Computed values

HSE06+D3(BJ) run on La4Te3SeCl4 [Fmm2] (remark: doubtful) finished: directionally averaged hole effective mass (harmonic mean) = 0.415 m_0
r²SCAN run on BeHgMnTe3 [Imm2, #44] (remark: not the ground state) finished: directionally averaged hole effective mass (harmonic mean) = 0.207 m_0, largest single-site spin moment (m_max) = 4.522 μB
r²SCAN run on Cs4BeAs2 [R-3m] finished: directionally averaged hole effective mass (harmonic mean) = 1.305 m_0
r²SCAN run on Cs2OsO2Cl4 [C2/m] (remark: doubtful) finished: directionally averaged hole effective mass (harmonic mean) = 4.452 m_0
r²SCAN run on Zn2Ge2PAs3 [C2, #5] finished: directionally averaged hole effective mass (harmonic mean) = 0.136 m_0
vdW-DF-C09 run on ScIn2N3 [Imm2] finished: directionally averaged hole effective mass (harmonic mean) = 1.076 m_0
HSE run on Pb6S3Se2Te [C2/m, #12] (remark: doubtful) finished: directionally averaged hole effective mass (harmonic mean) = 0.143 m_0
LDA run on Cs2KBr3 [P-3m1, #164] finished: directionally averaged hole effective mass (harmonic mean) = 1.229 m_0